1. BaTiO2Te [I4mm], in the PbTiO2Te lattice: DFT-PBEsol mean NN distance 2.298 angstrom, average nearest-neighbor distance at the 4-coordinate Ba site 2.509 angstrom
2. Mn2PBr [P3m1], on the lattice of Mn2PI: DFT-PBEsol mean NN distance 2.392 angstrom, average nearest-neighbor distance at the 4-coordinate Br site 2.711 angstrom
3. Sr2In2O5 [Ima2], in the Ba2In2O5 lattice: DFT-PBEsol mean NN distance 2.202 angstrom, average nearest-neighbor distance at the 7-coordinate Sr site 2.715 angstrom
4. InGaAlSb3 [Imm2], applied [010]–[100] shear of +1.5%: DFT-PBEsol mean NN distance 2.692 angstrom, distance from gallium to the closest atom in its first coordination shell 2.666 angstrom, longest Ga bond length in the first coordination shell 2.675 angstrom
5. ordered Sn0.4Si0.6 [C2/m], applied [001]–[010] shear of +3.6%: DFT (r2SCAN) mean NN distance 2.448 angstrom, distance from tin to the closest atom in its first coordination shell 2.561 angstrom, longest Sn bond length in the first coordination shell 2.798 angstrom
6. anatase-type SnO2, +3% strain along the [001] axis, no transverse cell relaxation: DFT (LDA) mean NN distance 2.058 angstrom, distance from oxygen to the closest atom in its first coordination shell 2.058 angstrom, longest O bond length in the first coordination shell 2.101 angstrom
7. MnZnTe2 [Cm], +1.5% biaxial strain in the (010) plane, other dimensions held: DFT-PBE mean NN distance 2.704 angstrom, distance from zinc to the closest atom in its first coordination shell 2.701 angstrom, longest Zn bond length in the first coordination shell 2.713 angstrom
8. MoSi2-type AlAu2, in the MnAu2 lattice: DFT-PBEsol mean NN distance 2.722 angstrom, average nearest-neighbor distance at the 10-coordinate Al site 2.768 angstrom
9. InGaO3 [Cm], +2% strain along the [010] axis, no transverse cell relaxation: DFT-PBE mean NN distance 1.970 angstrom, distance from oxygen to the closest atom in its first coordination shell 1.901 angstrom, longest O bond length in the first coordination shell 2.256 angstrom
10. BaSrHf2O6 [Pmm2], +3.6% uniaxial strain along [001], other dimensions held: DFT-PBE mean NN distance 2.225 angstrom, distance from barium to the closest atom in its first coordination shell 2.925 angstrom, longest Ba bond length in the first coordination shell 3.149 angstrom
11. IrPt3Si4 [Pm], in the IrNi3Si4 lattice: DFT-PBE mean NN distance 2.354 angstrom, average nearest-neighbor distance at the 10-coordinate Pt site 2.550 angstrom
12. Li4CaN2 [I41/amd], +2.4% biaxial strain in the (001) plane, other dimensions held: DFT-PBEsol mean NN distance 2.045 angstrom, distance from lithium to the closest atom in its first coordination shell 1.914 angstrom, longest Li bond length in the first coordination shell 2.183 angstrom
13. TiO2 [Pca21], on the lattice of HfO2: DFT-PBEsol (remark: doubtful) mean NN distance 1.894 angstrom, average nearest-neighbor distance at the 7-coordinate Ti site 2.144 angstrom
14. Ti2HgC2 [P4mm], +1.5% strain along the [110] axis, no transverse cell relaxation: DFT-PBE mean NN distance 2.117 angstrom, distance from mercury to the closest atom in its first coordination shell 2.242 angstrom, longest Hg bond length in the first coordination shell 2.242 angstrom
15. Co2Ag3Cu [P2/m], +2.25% shear strain between [100] and [010]: DFT-PBEsol mean NN distance 2.560 angstrom, distance from silver to the closest atom in its first coordination shell 2.611 angstrom, longest Ag bond length in the first coordination shell 2.858 angstrom
16. Bi [P4/nmm], at 2 GPa: DFT-PBEsol mean NN distance 3.187 angstrom, distance from bismuth to the closest atom in its first coordination shell 3.187 angstrom
17. alpha-SnO [P4/nmm], (001) biaxial strain, ε∥ = +1.6%, ε⊥ = 0: PBE+D3(BJ) mean NN distance 2.260 angstrom, distance from oxygen to the closest atom in its first coordination shell 2.260 angstrom, longest O bond length in the first coordination shell 2.260 angstrom
18. Au2CuSn3 [P6_3/mcm], (0001) biaxial strain, ε∥ = +3%, ε⊥ = 0: DFT-PBEsol mean NN distance 2.718 angstrom, distance from copper to the closest atom in its first coordination shell 2.696 angstrom, longest Cu bond length in the first coordination shell 2.740 angstrom
19. In2Si2O7 [Fd-3m], in the In2Ge2O7 lattice: DFT (r2SCAN) mean NN distance 1.923 angstrom, average nearest-neighbor distance at the 6-coordinate Si site 1.853 angstrom
20. Lu4Ti3O12 [R-3], (0001) biaxial strain, ε∥ = -3%, ε⊥ = 0: DFT (r2SCAN) mean NN distance 1.950 angstrom, distance from titanium to the closest atom in its first coordination shell 1.879 angstrom, longest Ti bond length in the first coordination shell 1.980 angstrom
21. GaAl2P3 [Imm2], in the GaAl2As3 lattice: DFT-PBE mean NN distance 2.480 angstrom, average nearest-neighbor distance at the 4-coordinate P site 2.483 angstrom
22. NiAs-type MgTe, (10-10) biaxial strain, ε∥ = +2%, ε⊥ = 0: DFT-PBEsol mean NN distance 2.976 angstrom, distance from tellurium to the closest atom in its first coordination shell 2.976 angstrom, longest Te bond length in the first coordination shell 3.002 angstrom
23. HfZr2TaS8 [P2/m], on the lattice of HfZr2TaSe8: PBE+D3(BJ) mean NN distance 2.544 angstrom, average nearest-neighbor distance at the 3-coordinate S site 2.556 angstrom
24. ordered In0.5Ga0.5P0.5Sb0.5 [P222_1], in the InGaAsSb lattice: DFT-PBE mean NN distance 2.612 angstrom, average nearest-neighbor distance at the 4-coordinate P site 2.601 angstrom
25. ReFeB8 [C2/m], in the CrFeB8 lattice: DFT-PBE mean NN distance 1.752 angstrom, average nearest-neighbor distance at the 12-coordinate Re site 2.200 angstrom
26. Ga5AlAs6 [P3m1], +1.6% uniaxial strain along [1-100], other dimensions held: DFT-PBE mean NN distance 2.500 angstrom, distance from aluminum to the closest atom in its first coordination shell 2.489 angstrom, longest Al bond length in the first coordination shell 2.512 angstrom
27. Na2Sb4O11 [R-3c], (10-10) biaxial strain, ε∥ = +2%, ε⊥ = 0: DFT (r2SCAN) mean NN distance 2.050 angstrom, distance from antimony to the closest atom in its first coordination shell 1.983 angstrom, longest Sb bond length in the first coordination shell 2.068 angstrom
28. VSnS4 [P-3m1], +2% strain along the [1-100] axis, no transverse cell relaxation: PBE+D3(BJ) mean NN distance 2.473 angstrom, distance from sulfur to the closest atom in its first coordination shell 2.410 angstrom, longest S bond length in the first coordination shell 2.552 angstrom
29. SnSSe, nanosheet, ε_biax = +3% in plane: DFT-PBEsol mean NN distance 2.654 angstrom, thickness d from the bottommost to the topmost atom 2.982 angstrom, distance from selenium to the closest atom in its first coordination shell 2.711 angstrom, longest Se bond length in the first coordination shell 2.711 angstrom
30. MnFeCo2Ni4 [Pmm2], +1% biaxial strain in the (010) plane, other dimensions held: DFT-PBE mean NN distance 2.505 angstrom, distance from iron to the closest atom in its first coordination shell 2.478 angstrom, longest Fe bond length in the first coordination shell 2.529 angstrom
31. CdGa2SnO6 [P-3m1], +2% biaxial strain in the (0001) plane, other dimensions held: PBE+D3(BJ) mean NN distance 1.994 angstrom, distance from cadmium to the closest atom in its first coordination shell 2.305 angstrom, longest Cd bond length in the first coordination shell 2.305 angstrom
32. PbPS3 [P2_1/c], in the PbPSe3 lattice: DFT-PBEsol mean NN distance 2.221 angstrom, mean first-shell distance at the S site 2.036 angstrom